We ran PBEsol+DMFT on Ba₄CuPdO₆ (C2/m, No. 12) and found that its largest lasting moment of a d shell in the paramagnet is 0.730 μB and its largest instantaneous moment of a d shell is 0.899 μB.
We ran PBEsol+DMFT on CsCl-type RuHf and found that its largest lasting moment of a d shell in the paramagnet is 0.047 μB, its largest instantaneous moment of a d shell is 1.453 μB and its mass enhancement of the quasiparticles is 1.053.
When TiTaNbMo₃ (Cmm2, No. 35) is calculated with PBEsol+DMFT, the largest lasting moment of a d shell in the paramagnet is 0.199 μB, the largest instantaneous moment of a d shell is 1.762 μB and the mass enhancement of the quasiparticles is 1.117.
We ran PBEsol+DMFT on L12 Pd3Sn (Pm-3m) (+1.5% biaxial strain in the (111) plane) and found that its largest lasting moment of a d shell in the paramagnet is 0.011 μB, its largest instantaneous moment of a d shell is 0.674 μB and its mass enhancement of the quasiparticles is 1.028.
When Hf4RhAu (P4/mmm) is calculated with PBEsol+DMFT, the largest lasting moment of a d shell in the paramagnet is 0.072 μB, the largest instantaneous moment of a d shell is 1.221 μB and the mass enhancement of the quasiparticles is 1.033.
We ran PBEsol+DMFT on infinite-layer SrCuO2 (P4/mmm) and found that its largest lasting moment of a d shell in the paramagnet is 0.161 μB, its largest instantaneous moment of a d shell is 0.749 μB and its mass enhancement of the quasiparticles is 1.581.
We ran PBEsol+DMFT on Mo₂P₃ (P-6m2, No. 187) and found that its largest lasting moment of a d shell in the paramagnet is 0.054 μB, its largest instantaneous moment of a d shell is 1.727 μB and its mass enhancement of the quasiparticles is 1.081.
When Ni2AuZn (Cmmm) is calculated with PBEsol+DMFT, the largest lasting moment of a d shell in the paramagnet is 0.141 μB, the largest instantaneous moment of a d shell is 0.961 μB and the mass enhancement of the quasiparticles is 1.643.
We ran PBEsol+DMFT on Hf₂TiCoV₄Ge₄ (Amm2, No. 38) (at 15 GPa) and found that its largest lasting moment of a d shell in the paramagnet is 0.347 μB, its largest instantaneous moment of a d shell is 1.820 μB and its mass enhancement of the quasiparticles is 1.308.
When hexagonal MnCoGe (+3% uniaxial strain along [11-20], other dimensions held) is calculated with PBEsol+DMFT, the largest lasting moment of a d shell in the paramagnet is 3.231 μB and the largest instantaneous moment of a d shell is 3.452 μB.
We ran PBEsol+DMFT on TiAuAl (F-43m, No. 216) and found that its largest lasting moment of a d shell in the paramagnet is 0.050 μB and its largest instantaneous moment of a d shell is 1.637 μB.
We ran PBEsol+DMFT on Ti2WC2 (R3m) and found that its largest lasting moment of a d shell in the paramagnet is 0.054 μB, its largest instantaneous moment of a d shell is 1.519 μB and its mass enhancement of the quasiparticles is 1.037.
When CaNbO₃ (R-3c, No. 167) is calculated with PBEsol+DMFT, the largest lasting moment of a d shell in the paramagnet is 0.219 μB, the largest instantaneous moment of a d shell is 1.496 μB and the mass enhancement of the quasiparticles is 1.282.
We ran PBEsol+DMFT on YTiP2 (R-3m) and found that its largest lasting moment of a d shell in the paramagnet is 0.172 μB, its largest instantaneous moment of a d shell is 1.566 μB and its mass enhancement of the quasiparticles is 1.171.
When L12 FePt₃ (Pm-3m, No. 221) (+3% uniaxial strain along [110], other dimensions held) is calculated with PBEsol+DMFT (remark: not the ground state), the largest lasting moment of a d shell in the paramagnet is 2.956 μB and the largest instantaneous moment of a d shell is 3.085 μB.
We ran PBEsol+DMFT on ordered Zr₀.₅Ti₀.₅PdSi (P-4m2, No. 115) and found that its largest lasting moment of a d shell in the paramagnet is 0.044 μB and its largest instantaneous moment of a d shell is 1.600 μB.
When Sn₂NbS₃Se₃ (P3m1, No. 156) (at 2 GPa) is calculated with PBEsol+DMFT, the largest lasting moment of a d shell in the paramagnet is 0.247 μB, the largest instantaneous moment of a d shell is 1.703 μB and the mass enhancement of the quasiparticles is 1.187.
We ran PBEsol+DMFT on Sr4NiPtCu2P4 (Imm2) (-1% biaxial strain in the (001) plane) and found that its largest lasting moment of a d shell in the paramagnet is 0.096 μB, its largest instantaneous moment of a d shell is 0.928 μB and its mass enhancement of the quasiparticles is 1.135.
We ran PBEsol+DMFT on VS (Pnma) (+0.75% shear strain between [001] and [100]) and found that its largest lasting moment of a d shell in the paramagnet is 0.406 μB, its largest instantaneous moment of a d shell is 1.882 μB and its mass enhancement of the quasiparticles is 1.480.
We ran PBEsol+DMFT on Sc2NiZnSi2 (Pmm2) and found that its largest lasting moment of a d shell in the paramagnet is 0.040 μB, its largest instantaneous moment of a d shell is 0.986 μB and its mass enhancement of the quasiparticles is 1.056.
We ran PBEsol+DMFT on LaCo₂Al (R-3m, No. 166) and found that its largest lasting moment of a d shell in the paramagnet is 0.485 μB, its largest instantaneous moment of a d shell is 1.480 μB and its mass enhancement of the quasiparticles is 1.666.
When Sc₂Ni₂Sn (Cmmm, No. 65) is calculated with PBEsol+DMFT, the largest lasting moment of a d shell in the paramagnet is 0.048 μB, the largest instantaneous moment of a d shell is 0.992 μB and the mass enhancement of the quasiparticles is 1.105.
We ran PBEsol+DMFT on YCrF₆ (R-3, No. 148) (on the lattice of BiCrF6) and found that its largest lasting moment of a d shell in the paramagnet is 2.939 μB and its largest instantaneous moment of a d shell is 3.021 μB.
We ran PBEsol+DMFT on MnFe (P-6m2, No. 187) and found that its largest lasting moment of a d shell in the paramagnet is 0.366 μB, its largest instantaneous moment of a d shell is 2.069 μB and its mass enhancement of the quasiparticles is 1.504.